Simulation summary

Task: estimate the r2SCAN+rVV10 result for ZnEt2 adsorbed on Si0.5Ge0.5(100), with OH on each dimer's Si and H on its Ge, on alternate sides of the row (molecular adsorption, coverage 0.82 nm⁻²) (remark: one random arrangement of the alloy; at best metastable, as a reacted form is lower in r2SCAN+rVV10).
Answer: Bader net charge on the adsorbed molecule or its fragments 0.00 e and adsorption-induced vacuum level shift 0.18 eV

Task: estimate the r2SCAN meta-GGA result for an O atom (bonded to 2 In, 1 Ga and 1 Zn at 1.87 to 2.27 Å) in InGaZnO4 in a low-density amorphous state at 5.24 g/cm³ (melt-quench model no. 4, without defects) (remark: such values missed their lab check; a learned potential made the glass).
Answer: ¹⁷O QCC (C_Q) -3.06 MHz and η (EFG) 0.44

Task: estimate the DFT (PBEsol) result for the band of the bend of OH bonded to Hf and Si (one mode per cell) at the reacting site after the step O-H* + HfBr4 → O-HfBr3* + HBr on α-cristobalite SiO2(101) slab bearing 4.9 single silanols (≡Si-OH) per square nanometer of surface (slab model with a cell area of 1.6 nm²) (remark: not checked against measurements; the product may have lower forms; rough, from few k-points).
Answer: IR intensity per cell summed over both in-plane directions 130 km/mol

Q: What does HSE06 hybrid DFT give for a sulfur-on-oxygen substitution in m-hafnium oxide (charge +3, spin 1/2, on the O site with 3 Hf at a mean 2.08 Å, about C1 symmetry, nucleus: Hf with 6 O at 2.01 to 2.29 Å and 1 S at 2.49 Å, 2.49 Å from the atom with the most spin) (remark: this charge is never the stable one; the isotropic part lacks core polarization)?
A: The ¹⁷⁷Hf HFC principal value A_ii (lowest in magnitude) is -7.33 MHz, the ¹⁷⁷Hf A-tensor eigenvalue of intermediate magnitude is -8.97 MHz and the ¹⁷⁷Hf A-tensor eigenvalue of largest magnitude is -10.9 MHz.